Calculated properties

BaPt2Zn3 [P6/mmm]
functional: DFT (r2SCAN)
formation enthalpy: -0.60 eV/atom

NaLi2P [R3m, no. 160]
functional: MACE-MPA-0 (machine-learned potential)
formation enthalpy: -0.53 eV/atom

YV2Ge2 [I4/mmm, no. 139]
functional: DFT-PBEsol
formation enthalpy: -0.60 eV/atom

Ag2AlSn [P4/mmm, no. 123]
functional: r2SCAN+SOC
formation enthalpy: 0.14 eV/atom

NiGeO3 [R-3, no. 148]
functional: DFT (r2SCAN)
formation enthalpy: -1.57 eV/atom

Hf2TiAl [Fm-3m]
functional: DFT (LDA)
remark: doubtful
formation enthalpy: -0.10 eV/atom

Li3Ru [P63/mmc, no. 194]
functional: DFT (LDA)
remark: doubtful
formation enthalpy: 0.46 eV/atom

TaCoSi [Cmcm]
functional: MACE-MPA-0 (machine-learned potential)
formation enthalpy: -0.64 eV/atom